Calculated properties

zinc-blende AlAs, neutral point defect v_As, in the arsenic-rich limit, using a cell of 32 atoms; DFT (PBEsol); defect formation enthalpy ΔH_f 4.1 eV
InAl2As3 (P3m1), neutral Li interstitial, 24-atom cell, from the pure elements; PBE+rVV10L (remark: doubtful: it includes the strain energy of another functional's geometry); defect formation enthalpy ΔH_f 0.2 eV
SnPtSe4 (P-3m1), neutral Pt interstitial, 24-atom cell, from the pure elements; PBE+D3(BJ); defect formation enthalpy ΔH_f 1.0 eV
ordered AlP₀.₂Sb₀.₂As₀.₆ (P1, triclinic), neutral point defect v_Al (next to 2 As and 2 P), supercell size: 30 atoms, reference: pure elements; DFT (PBE) (remark: doubtful: it includes the strain energy of another functional's geometry); defect formation enthalpy ΔH_f 3.9 eV
Ge7Si (P3m1), neutral F interstitial, 32-atom cell, Si-rich; DFT (PBE); defect formation enthalpy ΔH_f -2.0 eV
IrO₂, neutral point defect v_Ir in a sheet, in the oxygen-rich limit, using a cell of 36 atoms; DFT (PBEsol); defect formation enthalpy ΔH_f -1.6 eV
LaIn₃ (Pm-3m, cubic), neutral point defect Hᵢ, in the lanthanum-rich limit, using a cell of 32 atoms; DFT (PBE); defect formation enthalpy ΔH_f 0.3 eV
TiCu (P-6m2, hexagonal), neutral point defect Ti_Cu, in the copper-rich limit, using a cell of 36 atoms; PET-OMat-S (machine-learned potential); defect formation enthalpy ΔH_f -0.4 eV
In2AlP3 (P3m1), neutral In vacancy (site 2 of 2), 24-atom cell, from the pure elements; SCAN (remark: doubtful); defect formation enthalpy ΔH_f 4.5 eV
pyrite-type OsSe₂, neutral point defect Os_Se, in the osmium-rich limit, using a cell of 24 atoms; DFT (r2SCAN); defect formation enthalpy ΔH_f 3.2 eV
MgCdZnO₃ (Imm2, orthorhombic), neutral point defect Hᵢ, supercell size: 30 atoms, reference: pure elements; MACE-MPA-0 (machine-learned potential); defect formation enthalpy ΔH_f 0.2 eV
ordered AlP₀.₂₅As₀.₇₅ (Amm2, orthorhombic), neutral point defect Asᵢ, supercell size: 64 atoms, reference: pure elements; DFT (PBEsol); defect formation enthalpy ΔH_f 3.1 eV
TaWMo₂N₄ (P2/m, monoclinic), neutral point defect v_Mo (site 1 of 2), supercell size: 32 atoms, reference: pure elements; DFT (r2SCAN); defect formation enthalpy ΔH_f 0.2 eV
monoclinic YNbO₄, neutral point defect Y_Nb, supercell size: 24 atoms, reference: pure elements; DFT (PBEsol); defect formation enthalpy ΔH_f 3.6 eV
delta-Al₃Ni₂ (P-3m1, trigonal), neutral point defect v_Al (6-fold site), in the aluminum-rich limit, using a cell of 30 atoms; DFT (PBEsol) (remark: doubtful); defect formation enthalpy ΔH_f 3.2 eV
trirutile MgSb₂O₆, neutral point defect v_Sb, supercell size: 36 atoms, reference: pure elements; PET-OMat-S (machine-learned potential); defect formation enthalpy ΔH_f 12.7 eV